DFT results

| Compound | Space group | Functional | Mean electron effective mass [m_e] |
|---|---|---|---|
| Ge2SiO6 | Ibam | r2SCAN meta-GGA | 0.51 |